Formula & Case & Method & Remark & Result \\
\hline
AbA BcB CaC AbA BcB CaC AbA BcB-stacked 8-layer WSe$_2$ & sites lettered from the bottom, anions in capitals & rev-vdW-DF2 with spin-orbit coupling & not checked against measurements & VB edge position at K relative to E$_{vac}$ on the upper side -5.085 eV; proportion of the valence-band-edge state localised in layer 1 from the bottom 0.00 %; proportion of the valence-band-edge state localised in layer 2 from the bottom 0.00 %; proportion of the valence-band-edge state localised in layer 3 from the bottom 0.00 %; proportion of the valence-band-edge state localised in layer 4 from the bottom 0.00 %; proportion of the valence-band-edge state localised in layer 5 from the bottom 0.00 % \\
a 4-layer stack of MoS2 in AbA BaB AcA CaC stacking & sites lettered from the bottom, anions in capitals & rev-vdW-DF2 with spin-orbit coupling & not checked against measurements & valence band edge E$_v$ at the zone centre relative to the vacuum above the top surface -5.583 eV; proportion of the valence-band-edge state localised in layer 1 from the bottom 6 %; proportion of the valence-band-edge state localised in layer 2 from the bottom 33 %; proportion of the valence-band-edge state localised in layer 3 from the bottom 48 %; proportion of the valence-band-edge state localised in layer 4 from the bottom 14 %; CB edge position (0.53 of the way from the zone centre to K) vs. top vacuum level -4.625 eV \\